Simulation summary

transition-state theory on r2SCAN+rVV10 (no better than guessing on published processes) gives the initial uptake of tetrakis(dimethylamido)titanium with no inhibitor on clean Mo(110) compared with amorphous SiO2 with an OH density of 4.1 nm⁻² (precursor at 10 Pa) (remark: this method missed its lab check on sticking probabilities; first steps on ideal surfaces, not a film's selectivity; one patch of a glass that a learned potential made; the slab has a lower form; this approach missed its lab check on selectivity; uptake on Mo(110) may be too high; uptake on SiO2 may be too high) a log10 of the uptake rate on Mo(110) over that on SiO2 (150 °C) of 0.0, a log10 of the uptake rate on Mo(110) over that on SiO2 (250 °C) of 0.0 and a log10 of the uptake rate on Mo(110) over that on SiO2 (350 °C) of 0.6.